* freestanding anatase-phase (I41/amd) TiO2 nanosheet with (110) faces and 12 cation layers, H2O uptake: 3 per 25 Å² per face: r²SCAN+rVV10 (remark: this method missed its lab check) surface energy (mean of both faces, relative to the crystal and free H2O at 0 K) -0.8 J/m², energy change from the bare film (per H2O taken up, negative if favorable) -1.210 eV
* cubic cobalt in Fm-3m, (401) slab, miscut from (100), without reconstruction: r²SCAN+rVV10 on rescaled PBEsol geometries (remark: not checked against measurements) surface energy 3.1 J/m² [lab value: Co (Fm-3m): mean surface energy = 2.282 J/m² (high temperature, near melting point)]
* a free-standing (-101) film of 8 cation layers cut from monoclinic (P21/c) ZrO2, with 3 NH3 taken up on each face per 35 Å² cell: one-shot HSE06 on r²SCAN+rVV10 orbitals and geometries (remark: not checked against measurements) surface energy (mean of both faces, relative to the crystal and free NH3 at 0 K) 0.4 J/m², energy relative to the bulk monoclinic (P21/c) phase and free NH3 at 0 K 114.3 meV per cation